| compound | case | theory | remark | result |
|---|---|---|---|---|
| dissociation of adsorbed CH₃NCH₂ into adsorbed CH₃NCH and H on Mo(111) | - | harmonic transition-state theory on r²SCAN+rVV10//rev-vdW-DF2 | the same calculation in rev-vdW-DF2 missed its lab check on barriers | log10 of the forward rate coefficient in s⁻¹ at 200 °C 9.0; log10 of the forward rate coefficient in s⁻¹ at 300 °C 9.8; log10 of the forward rate coefficient in s⁻¹ at 400 °C 10.3; log10 of the backward rate constant in site⁻¹ s⁻¹ at 300 °C and unit coverages 6.0; log10 γ at 300 °C, γ = reaction probability per gas-surface collision 0.0 |
| the reaction Ru(cyclo[C(C(CH3)2)CHCHC(CH3)CHCH])(chd)* → Ru(chd)* + cyclo[C(C(CH3)2)CHCHC(CH3)CHCH]* on Ru(10-11) | chd: 1,3-cyclohexadiene | harmonic transition-state theory on RPBE//rev-vdW-DF2 | close to its periodic image, so may depend on the cell's size | log10 of the forward rate coefficient in s⁻¹ at 200 °C 12.7; log10 of the forward rate coefficient in s⁻¹ at 300 °C 12.9; log10 of the forward rate coefficient in s⁻¹ at 400 °C 13.0; log10 of the backward rate constant in site⁻¹ s⁻¹ at 300 °C and unit coverages 1.0 |